We ran WC on spinel Ge2SiN4 (remark: doubtful: it includes the strain energy of another functional's geometry) and found that its ΔE relative to Imma (form 1) is 89.32 meV/atom.